According to TM, a neutral vacant cobalt site (next to 4 Co, 4 Rh and 4 W) in TiWRh3Co3 in P-4m2 (calculated in a cell of 32 atoms) has a DOS near E_F (about ±0.4 eV) of 0.850 states/eV per atom. At the MACE-MPA-0 (machine-learned potential) level, a neutral vacant strontium site in SrIrCuZn in R3m (32-atom cell, μ_i = μ_i(pure element)) shows an E_form of 3.0 eV. At the GGA-PBEsol level, selenium substituting for iodine (site 2 of 2) in K2ScTlI6 in R3 (1 in every 24 substituted) shows an energy of substitution of 1.8 eV. According to r²SCAN, Zn substituting for Ga in Mo4GaSe8 in F-43m (1 in 4) has a DOS near E_F (about ±0.4 eV) of 0.403 states/eV per atom, an electron spin polarization in an energy window around E_F of -38.08 %, a net spin magnetisation per cell of 5 μB and a maximum site-projected spin moment of 0.284 μB. According to r2SCAN+SOC, I substituting for Se (next to 4 Ca) in BaCa2MgSe4 in Cmcm (1 in 16) has a theoretical largest spacing between adjacent energy levels near the Fermi level of 2.365 eV and a theoretical HOMO-LUMO energy gap ΔE_HL of 0.000 eV. At the HSE level, thallium substituting for tin in RbSnCl3 in R-3 (12.5% Tl-doped) shows a theoretical largest spacing between adjacent energy levels near the Fermi level of 4.063 eV, a theoretical HOMO-LUMO energy gap ΔE_HL of 0.072 eV, a net spin magnetisation per cell of 1 μB and a maximum site-projected spin moment of 0.071 μB. According to r²SCAN, the (010) face of KMnF4 in P21/c (t_film = 3.8 Å) has a γ_surf of 0.4 J/m². According to GGA-PBEsol, AgInSiSe4 in I-4 has a heat of formation of -0.4 eV per atom. At the optB88-vdW level, gold substituting for palladium in L21 ScPd2In (1 in every 16 substituted) (remark: doubtful: it includes the strain energy of another functional's geometry) shows an energy of substitution of 0.4 eV. According to LDA+U, the (11-20) face of SrPuO4 in R-3m (t_film = 7.8 Å) has an electron affinity of 4.7 eV. According to MACE-MPA-0 (machine-learned potential), ordered Si0.5Ge1.5C3 in Cm has a heat of formation of 0.6 eV per atom. According to DFT-LDA, a neutral vacant selenium site (next to 1 Mo and 2 V) in Mo3VS6Se2 in Pm (24-atom cell, μ_i = μ_i(pure element)) (remark: doubtful: it includes the strain energy of another functional's geometry) has an E_form of 2.3 eV.